Crystal	Space group	Case	Theory	Remark	Result
4H-SiC	-	silicon–carbon divacancy, 4H polytype, charge 0, spin 1, on the hexagonal site of Si and the quasi-cubic site of C, about Cs symmetry, nucleus: C with 4 Si at 1.88 to 1.90 Å, 2.98 Å from the atom with the most spin	HSE06	the ground state is unsure	isotropic ¹³C hyperfine coupling a 7.87 MHz; axial ¹³C hyperfine coupling b (A∥ = a + 2b) 1.58 MHz; net spin on the atom (in its Voronoi cell) 0.029 electrons; net s spin on the atom (in its PAW sphere) 0.003 electrons; net p spin on the atom (in its PAW sphere) 0.015 electrons
C	Fd-3m	interstitial C next to interstitial H, charge 0, spin 1/2, about Cs symmetry, nucleus: C with 4 C at 1.50 to 1.56 Å, 2.21 Å from the atom with the most spin, mean of 2 alike	PBEsol on HSE06 geometries	-	isotropic ¹³C hyperfine coupling a 37.5 MHz; axial ¹³C hyperfine coupling b (A∥ = a + 2b) 3.48 MHz; net spin on the atom (in its Voronoi cell) 0.032 electrons